1. InGaAs<sub>2</sub>, arsenic recoil atom, CuAu-ordered zinc blende structure, bonded to 2 Ga and 2 In, 144-atom cell at 0 K, kicked along [1 -0.15 -0.7], 42° from pointing at a bonded neighbour, on a line that passes 1.1 Å from the As atom 4.2 Å ahead: r²SCAN molecular dynamics (remark: not checked against measurements) threshold displacement energy (for any lasting damage) 15.0 eV, threshold displacement energy (for a Frenkel pair, not necessarily of the struck atom) 15.0 eV
2. BN, recoiling B atom, hexagonal BN structure, bonded to 3 N, 192-atom cell at 0 K, at r2SCAN+rVV10's lattice, kicked along [-0.54 -0.46 1 0.4], 43° from pointing at a bonded neighbour, on a line that passes 0.8 Å from the B atom 5.0 Å ahead: r²SCAN molecular dynamics (remark: not checked against measurements) threshold displacement energy (for any lasting damage) 31.1 eV
3. WSe2, recoiling Se atom, 2H polytype, bonded to 3 W, 150-atom cell at 0 K, at r2SCAN+rVV10's lattice, kicked along [-0.11 -0.89 1 -0.55], 104° from pointing at a bonded neighbour, on a line that passes 1.2 Å from the Se atom 4.9 Å ahead: r²SCAN molecular dynamics (remark: not checked against measurements; may be off, as a trajectory didn't conserve energy well) threshold displacement energy (for any lasting damage) 11.4 eV, threshold displacement energy (for a Frenkel pair, not necessarily of the struck atom) 11.4 eV
4. MoS<sub>2</sub>, sulfur recoil atom, 2H polytype, bonded to 3 Mo, 150-atom supercell at 0 K, r2SCAN+rVV10 lattice, recoil along [0.8 -1 0.2 -0.14], 60° off a bond direction, passing 1.4 Å from the S atom 2.8 Å ahead: r²SCAN molecular dynamics (remark: not checked against measurements) threshold displacement energy (for any lasting damage) 12.5 eV, threshold displacement energy (for a Frenkel pair, not necessarily of the struck atom) 12.5 eV